Mo₃S₂SeTe₃ (Cm), at 6 GPa; vdW-DF2; mean atomic volume 22.3 Å³ per atom
CsTlIn₂Br₄ (P2/m); AM05; mean atomic volume 39.4 Å³ per atom